DFT results

the gas-phase dissociation SiHClBr2⁻ → SiHBr2⁻ + Cl; ωB97M-V//ωB97X-D3(BJ) (remark: not checked against measurements); D(0 K) 2.86 eV
ZrH3⁻ formation by gas-phase elimination of atomic H from ZrH4⁻; ωB97M-V//ωB97X-D3(BJ) (remark: not checked against measurements; a ground state's spin is unsure); D(0 K) 3.34 eV
gas-phase unimolecular decomposition of the CF3OCH3 cation to CF3OCH2 + H⁺, parent molecule: methyl trifluoromethyl ether; ωB97M-V//ωB97X-D3(BJ) (remark: not checked against measurements); D(0 K) 6.37 eV
the gas-phase dissociation Nb(O)H3⁻ → Nb(O)H2⁻ + H; ωB97M-V//ωB97X-D3(BJ) (remark: not checked against measurements); D(0 K) 2.99 eV
gas-phase dissociation PGMEA⁻ (in loosely held pieces) → CH3OCH2CHCH3 + OAc⁻, parent molecule: 1-methoxy-2-propyl acetate; ωB97M-V//ωB97X-D3(BJ) (remark: not checked against measurements; the ion is at best metastable); D(0 K) 0.46 eV
gas-phase dissociation Bi(vinyl)3⁻ → Bi(vinyl)2 + C2H3⁻; ωB97M-V//ωB97X-D3(BJ) (remark: not checked against measurements; the ion is at best metastable); D(0 K) 1.41 eV
the gas-phase dissociation SbH2(tBu)⁻ → SbH(tBu)⁻ + H; ωB97M-V//ωB97X-D3(BJ) (remark: not checked against measurements; the ion is at best metastable); D(0 K) 1.02 eV
gas-phase dissociation TiCp(OMe)⁺ → Ti(OMe)⁺ + Cp; ωB97M-V//ωB97X-D3(BJ) (remark: not checked against measurements); D(0 K) 4.66 eV